First-principles data

According to DFT-HSE06, the (110) surface of TaSe4 [P4/mcc] (16.7 Å film) (remark: doubtful: it includes the strain energy of another functional's geometry) has a surface energy γ of -0.01 J/m^2.
At the TM level, the (110) surface of Hf3Au5 [P4/mmm] (12.4 Å film) (remark: doubtful: it includes the strain energy of another functional's geometry) shows a surface energy γ of 1.69 J/m^2.